First-principles data

Formula; System; Theory; Remark; Result
N vacancy near the Si3N4/GaN interface, polar faces of GaN; depth 4.0 Å in a-Si3N4 from interface 2 with the N face (000-1) of GaN, site with 3 Si neighbours; hybrid DFT (HSE06); "one site in one model; a metastable level; this method missed its lab check"; "transition level above valence band of GaN (+2/+1) 1.21 eV; transition level below conduction band of GaN (+2/+1) 2.00 eV; transition level above valence band of amorphous Si3N4 (+2/+1) 0.81 eV; transition level below conduction band of amorphous Si3N4 (+2/+1) 3.63 eV"
V_O near the Al2O3/GaN(0001) interface; depth 3.2 Å in a-Al2O3 from interface 2 with the N face (000-1) of GaN, site with 3 Al neighbours; hybrid DFT (HSE06); "one site in one model; the glass itself may hold the carrier; this method missed its lab check"; "transition level above valence band of GaN (+1/0) 3.13 eV; transition level below conduction band of GaN (+1/0) 0.08 eV; transition level above valence band of amorphous Al2O3 (+1/0) 4.24 eV; transition level below conduction band of amorphous Al2O3 (+1/0) 1.20 eV"
Ga dangling bond (backed by three N) with added OH near the interface of SiO2 on the polar faces of GaN; 0.7 Å deep in GaN, interface 1, Ga-face (0001) GaN/SiO2; DFT (r2SCAN); "one site in one model; a metastable level in HSE06; a lower structure may be missing; the defect moves or rebonds away from this site; the same calculation in HSE06 missed its lab check"; transition level above valence band of GaN (+2/+1) 1.88 eV